First-principles data

Formula	System	Method	Remark	log₁₀ of the equilibrium fractional surface coverage of the undissociated molecule at 250 °C, reactions excluded
methylated a-SiO$_2$ slab modeling SiOCH, bearing 2.8 Si-CH$_3$ groups and 1.4 OH groups per nm²	trimethoxy(propyl)silane adsorbed, 1.45 nm² cell, gas at 10 Pa	transition-state theory on HSE06-D3(BJ)//r2SCAN+rVV10	not checked against measurements; one patch of a glass that a learned potential made; the slab may have a lower form	-5.7